DFT results

formula	space group	system	functional	remark	result
Co3PO7	R3m	-	r2SCAN meta-GGA	not the ground state	spin polarisation near the Fermi level -10.95 %; largest spin moment on one atom 2.804 μB
tetragonal cadmium metaborate (CdB$_2$O$_4$)	I4/m	-	HSE06 hybrid DFT	-	mean electron mass 0.61 electron masses
trigonal F6 Rh1 Zn1	P3	-	SevenNet-0 (machine-learned potential)	-	energy relative to the R-3 order 42.30 meV/atom
monoclinic Co2 Cu1 Sn4	C2/m	-	HSE12s	-	calculated band gap 0.0 eV
monoclinic Br1 I1 Rb1	Cm	fixed CsIBr cell	HISS	-	calculated band gap 2.3 eV
tetragonal Ag2 F8 Rh1 Sr1	I$\bar{4}$m2	under an applied pressure of 6 GPa	r2SCAN meta-GGA	-	volume 13 Å³ per atom
tetragonal Pb4 S1 Se2 Te1	P4/mmm	-	r2SCAN meta-GGA	-	mean electron mass 0.15 electron masses
monoclinic Ni1 Pd1 Pt2 Zr4	Pm	-	HSE06 hybrid DFT	-	density of states within about 0.2 eV of the Fermi level 0.514 states/eV per atom
monoclinic Ca1 Fe1 O1 S1	P2$_1$	fixed CaFeOSe cell	GAM	-	largest spin moment on one atom 3.414 μB
tetragonal Al4 Co3 Pt1	P4/mmm	uniaxial strain ∥ [110]: +1.5%	DFT (PBEsol)	-	volume 12 Å³ per atom
tetragonal Mg2 S4 Se1 Zn3	I$\bar{4}$m2	-	PET-OMat-S (machine-learned potential)	-	bulk modulus 60 GPa
TiZr2CrN4	R3m	-	DFT (PBEsol)	-	energy of formation -1.5 eV per atom